DFT results

- C interstitial near the interface of SiO₂ on the (0001) and (000-1) faces of 4H-SiC, model 3, 0.6 Å into the amorphous SiO2 from interface 2, the C face, (000-1), of 4H-SiC against SiO2, bonded to 1 C + 1 O at charge +2, bonded to 1 C + 1 H + 2 Si at charge -2: HISS (remark: one site in one model; includes a wider rearrangement of the stack; the defect moves or rebonds away from this site; the same calculation in HSE06 missed its lab check) defect effective U parameter centered on charge state -1 0.40 eV
- near-interface N_O in an a-HfO₂/a-InGa₃Zn₂O₈ stack, interface 1, depth 2.3 Å into a-InGa₃Zn₂O₈, CN(Ga) = 2, CN(In) = 1: TASK (remark: one site in one model; includes a wider rearrangement of the stack; not converged with the cell's size; the same calculation in HSE06 missed its lab check) defect effective U parameter centered on charge state +2 -0.17 eV, defect effective U parameter centered on charge state +1 -0.10 eV, defect effective U parameter centered on charge state 0 0.16 eV
- As vacancy near the HfO₂/In-terminated InAs(001) interface, at 8.1 Å into InAs off interface 1, the cation-terminated InAs (001) upper face bordering HfO₂, with bonds to 4 In: TASK (remark: one site in one model; includes a wider rearrangement of the stack; not converged with the cell's size; the same calculation in HSE06 missed its lab check) defect effective U parameter centered on charge state -2 -0.25 eV
- near-interface V_O in a HfO₂/SiO₂/Si(110) heterostructure, in amorphous SiO₂, 0.2 Å from interface 1 with the upper Si(110) face, site coordinated by 2 Si: HSE06 hybrid DFT (remark: one site in one model; this method missed its lab check) defect effective U parameter centered on charge state 0 5.52 eV
- O_i near the a-Al₂O₃/a-InGa₃Zn₂O₈ interface, 1.9 Å into the amorphous InGa3Zn2O8 from interface 1, bonded to 2 Ga + 1 Zn at charge +1, bonded to 1 Ga + 1 In + 1 Zn at charge -2: HISS (remark: one site in one model; the defect moves or rebonds away from this site; its depth differs with its charge; the same calculation in HSE06 missed its lab check) defect effective U parameter centered on charge state 0 1.00 eV
- interstitial H near the interface of amorphous Al2O3 on bixbyite In2O3(001), 0.9 Å into the bixbyite In2O3 from interface 1, bonded to 1 O at charge +1, bonded to 1 Al + 1 In at charge -1: TASK (remark: one site in one model; includes a wider rearrangement of the stack; its depth differs with its charge; the same calculation in HSE06 missed its lab check) defect effective U parameter centered on charge state 0 -3.76 eV
- O_i near the a-HfO₂/a-In₂O₃ interface, 1.7 Å into the amorphous HfO2 from interface 2, bonded to 2 In + 1 O at charge +2, bonded to 2 Hf + 1 In at charge -2: r2SCAN meta-GGA (remark: one site in one model; not converged with the cell's size; its depth differs with its charge; the same calculation in HSE06 missed its lab check) defect effective U parameter centered on charge state +1 -0.23 eV
- interstitial O near the interface of orthorhombic Hf0.5Zr0.5O2(100) on amorphous SiO2, 0.4 Å into the orthorhombic Hf0.5Zr0.5O2 from interface 1, bonded to 1 Hf + 2 O at charge +2, bonded to 1 Hf + 1 Si + 1 Zr at charge -2: HSE06 hybrid DFT (remark: one site in one model; the defect moves or rebonds away from this site; its depth differs with its charge; this method missed its lab check) defect effective U parameter centered on charge state +1 0.06 eV, defect effective U parameter centered on charge state 0 1.17 eV